{"formula": "N₆NbTa₄V", "sg": "P6̄", "case": "under 7.5 GPa", "xc": "LAK", "DOS near E_F (about ±0.4 eV) [states/eV per atom]": 0.141}
{"formula": "As₇Ga₅In₂", "sg": "P1", "xc": "DFT-r2SCAN", "electron effective mass m* [mₑ]": 0.03}
{"formula": "Ir₂Se₃Te", "sg": "P3m1", "xc": "PBE+D3(BJ)", "calculated electronic band gap [eV]": 0.00}
{"formula": "HfPtS₄", "sg": "P2/m", "xc": "SevenNet-0+D3(BJ) (machine-learned potential)", "G_VRH [GPa]": 16.00, "Hill Young's modulus E_H [GPa]": 43.68, "polycrystalline Poisson's ratio ν (Hill average)": 0.365}
{"formula": "AsCa₂Hg₂Sb", "sg": "P4mm", "xc": "rVV10", "ΔH_f [eV/atom]": -0.53}
{"formula": "Co₄Ge₃Si", "sg": "Cm", "xc": "MACE-MPA-0 (machine-learned potential)", "average volume per atom [Å³/atom]": 12.9}
{"formula": "AlIn₂N₄Sc", "sg": "Cm", "xc": "SevenNet-l3i5 (machine-learned potential)", "average volume per atom [Å³/atom]": 14.2}
{"formula": "CuZnO2", "sg": "R-3m", "case": "at 12 GPa", "xc": "DFT (LDA)", "average volume per atom [Å³/atom]": 8.8}
{"formula": "Sn4S5Se3", "sg": "Cm", "xc": "MACE-MPA-0+D3(BJ) (machine-learned potential)", "average volume per atom [Å³/atom]": 23.4}
{"formula": "LaO₃Y", "sg": "P3m1", "case": "(0001) biaxial strain, ε = +2.4%", "xc": "DFT-PBE", "remark": "without LO-TO splitting", "highest-frequency Γ mode without LO–TO splitting [cm^-1]": 481}
{"formula": "Ga₂NP", "sg": "P3m1", "case": "(0001) biaxial strain, ε = -1%", "xc": "PET-OMat-S (machine-learned potential)", "average volume per atom [Å³/atom]": 15.9}
{"formula": "CdHgS₂", "sg": "P4̄m2", "xc": "PET-MAD-S 1.6 (machine-learned potential)", "G_VRH [GPa]": 12.61, "Hill Young's modulus E_H [GPa]": 35.22, "C11 [GPa]": 79.72, "C12 [GPa]": 39.35, "C13 [GPa]": 52.52, "C33 [GPa]": 64.12}
{"formula": "CaCu₅", "sg": "P6/mmm", "xc": "DFT-PBEsol", "average volume per atom [Å³/atom]": 14.4}
{"formula": "Sb₂Zn₃", "sg": "Pn3̄m", "xc": "rVV10", "remark": "doubtful", "DOS near E_F (about ±0.2 eV) [states/eV per atom]": 0.256}
{"formula": "SmAuGa3", "sg": "I-4m2", "xc": "MACE-MPA-0 (machine-learned potential)", "average volume per atom [Å³/atom]": 19.8}
{"formula": "HfSn2GeO8", "sg": "Cm", "xc": "DFT-PBE", "average volume per atom [Å³/atom]": 13.4}
{"formula": "SnReS4", "sg": "P2/m", "case": "at 2 GPa", "xc": "r²SCAN+rVV10", "average volume per atom [Å³/atom]": 19.3}
{"formula": "Cl₃Cs₂F₃Pt", "sg": "Fmm2", "xc": "r²SCAN+D3(BJ)+SOC", "remark": "doubtful: it includes the strain energy of another functional's geometry", "ΔH_f [eV/atom]": -1.97}
{"formula": "I₂Sn", "case": "two-dimensional (2D) nanosheet", "xc": "rSCAN", "average in-plane Young's modulus of the sheet [N/m]": 16.97}
{"formula": "AlMo₆Si", "sg": "Pm3̄", "xc": "DFT (LDA)", "DOS near E_F (about ±0.2 eV) [states/eV per atom]": 0.483}
{"formula": "CoFe₃Ni₂", "sg": "C2/m", "case": "+2% [001] uniaxial strain, lateral dimensions fixed", "xc": "DFT-PBE", "⟨d_NN⟩ [Å]": 2.501, "d_min(Ni–first shell) [Å]": 2.496, "longest Ni–neighbour distance in the first coordination sphere [Å]": 2.575}
{"formula": "TaGa3", "sg": "I4/mmm", "xc": "PET-OMat-S (machine-learned potential)", "ΔH_f [eV/atom]": -0.16}
{"formula": "Ru2P", "sg": "Fm-3m", "xc": "DFT (LDA)", "calculated electronic band gap [eV]": 0.00}
{"formula": "Sb2V4O11", "sg": "C2/m", "xc": "PBE+U", "lattice constant a [Å]": 14.66, "unit-cell edge length b [Å]": 3.789, "c lattice constant [Å]": 10.13, "β (conventional cell) [deg]": 132.7}